First-principles data

| formula | case | functional | remark | initial-state Zn 1s binding energy relative to the average for zinc in the defect-free film [eV] | Zn 1s binding energy shift in the initial-state approximation, relative to the same atom without the defect [eV] |
|---|---|---|---|---|---|
| am-InGaZnO4 | Zn atom (bonded to 4 O; 3.73 Å from the defect) at an O vacancy holding one H (charge -1; as H on metal; the missing O was bonded to 2 Ga and 2 Zn; nearest metals Zn at 2.0 Å, Ga at 2.0 Å, Zn at 2.0 Å, Ga at 2.4 Å and Zn at 3.3 Å) | r2SCAN | not checked against measurements; a learned potential made the glass; metals trap two of the electrons, and in HSE06 such forms are almost never as stable as charge +1; without the cell's charged background, about 0.2 eV higher per unit of positive charge; with the core hole its sign may differ | 0.35 | -0.03 |